First-principles data

1. LiAlO2 [I41/amd], (110) surface, 5.5 Å film: r2SCAN meta-GGA VBM depth below vacuum 6.20 eV
2. tetragonal LaCoC [P4$_2$/mmc], Zr atom occupying a La lattice site, on 1 of 8 sublattice sites: DFT (PBEsol) N(E) within ~0.4 eV of E$_F$ 0.694 states/eV per atom
3. tetragonal FeAlSi [I4mm]: DFT (PBEsol) lattice constant a 3.039 angstrom, length of lattice vector c 7.786 angstrom
4. monoclinic Pd$_2$Ni [C2/m], (001) surface plane, film 11.6 angstroms in thickness: DFT (PBEsol) mean nearest-neighbour distance 2.527 angstrom, slab thickness d between the centres of the outermost atoms 10.00 angstrom, minimum nearest-neighbour distance 2.489 angstrom
5. tetragonal La$_2$PdCu$_3$Ge$_4$ [P-4m2], neutral Ge-on-Cu antisite defect (5-fold site), supercell size: 30 atoms: HSE06 hybrid DFT N(E) within ~0.4 eV of E$_F$ 0.304 states/eV per atom
6. hexagonal Ti$_5$Si$_3$, Nb atom occupying a Ti lattice site (15-fold site), Nb doping level: 10%: HSEsol N(E) within ~0.4 eV of E$_F$ 0.453 states/eV per atom
7. tetragonal RhAg$_8$ [I4/mmm], neutral Ag monovacancy (next to 11 Ag and 1 Rh), 27-atom simulation cell, Rh-rich chemical potentials: SG4 (remark: doubtful: it includes the strain energy of another functional's geometry) ΔE$_f$ 1.50 eV
8. rhombohedral TlIO$_3$ [R3m], neutral Tl monovacancy, pure-element reservoirs, 45-atom supercell: r²SCAN+rVV10 (remark: doubtful: a missing or small moment may come from starting with too little spin, or none) ΔE$_f$ 3.07 eV
9. orthorhombic ScOCl [Pmmn], isolated sheet, 1L nanosheet: HISS VBM depth below vacuum 9.93 eV
10. cubic MnRh$_2$Ga [Fm-3m], (110) surface plane, film 10.6 angstroms in thickness: N12 magnetic moment 1.05 μ_B/atom
11. cubic Ta$_3$Ga$_2$N [P4$_1$32], (001) surface plane, film 5.2 angstroms in thickness: r2SCAN meta-GGA surface energy σ 2.35 J m⁻²
12. hexagonal Sc$_3$Pt$_3$CuGe$_2$ [P-62m]: DFT (PBEsol) compression modulus 158 GPa
13. tetragonal GdOs$_2$Si$_2$ [I4/mmm], (100) surface plane, film 4.1 angstroms in thickness: HSE06 hybrid DFT (remark: doubtful: it includes the strain energy of another functional's geometry) surface energy σ 2.55 J m⁻²
14. cubic V$_3$Ni [Pm-3n], Ti atom occupying a vanadium lattice site, on 1 of 24 sublattice sites: HSE06 hybrid DFT energy of substitution -0.10 eV
15. orthorhombic TmSeO$_3$Cl [Pnma]: r2SCAN meta-GGA maximum spin magnetic moment on a single atom 1.897 Bohr magnetons
16. monoclinic Au$_4$Ag$_2$CdSn$_2$ [Cm]: PET-OMat-S (machine-learned potential) (remark: doubtful: the cell and its end members may not have kept one structure) alloy formation enthalpy from the C2/m parent compounds Au$_4$Ag$_2$Cd$_3$ and Au$_4$Ag$_2$Sn$_3$ 2.743 meV/atom
17. orthorhombic LaPdGe$_2$ [Cmcm], (001) surface plane, film 8.8 angstroms in thickness: HISS N(E) within ~0.2 eV of E$_F$ 0.314 states/eV per atom
18. tetragonal LaNiGeN [P4/nmm], (100) surface plane, film 3.8 angstroms in thickness: r²SCAN+rVV10 calculated band gap 0.00 eV
19. RuRh3Al4 [Pmmm], neutral Ru-on-Rh antisite (site 1 of 2), 32-atom cell, from the pure elements: DFT (PBEsol) ΔE$_f$ 0.78 eV
20. tetragonal Co$_4$AgAl$_5$ [P4/mmm], In atom occupying an Ag lattice site, on 1 of 4 sublattice sites: r2SCAN meta-GGA N(E) within ~0.4 eV of E$_F$ 0.414 states/eV per atom
21. trigonal ordered Hf$_{2.5}$Zr$_{0.5}$C$_2$N [P3m1], neutral C-on-N antisite defect (site 1 of 2), supercell size: 48 atoms: HSEsol N(E) within ~0.4 eV of E$_F$ 0.143 states/eV per atom
22. NiBiTe [Pmn21], (110) surface, 12.7 Å film: rVV10 (remark: doubtful: it includes the strain energy of another functional's geometry) surface energy σ 0.57 J m⁻²
23. HgZn2Te3 [P3m1]: DFT (PBEsol) E$_f$ -0.31 eV per atom
24. CdAt$_2$, neutral At monovacancy in a sheet, 36-atom simulation cell, At-rich chemical potentials: PET-MAD-S 1.6 (machine-learned potential) ΔE$_f$ 1.31 eV